When thermal ALD of Ru on Ru(10-15) from Ru(C2H5)Cp(CO)2, then O2 (doses: 10 Pa for 2 s then 100 Pa for 10 s, with 5 s purges) is calculated with a mean-field microkinetic model on optB88-vdW//rev-vdW-DF2 (worse than guessing on published processes) (remark: this model missed its lab check; every site acts as a step edge in the model; the precursor already loosens a ligand as it lands; the model has no sink for the precursor's carbon, so any that stays limits growth; saturation is unsure, as dense layers rebuild the surface; self-limited growth), the net Ru GPC at 200 °C is 2.7 atoms/nm², the net Ru GPC at 300 °C is 3.4 atoms/nm² and the net Ru GPC at 400 °C is 3.9 atoms/nm².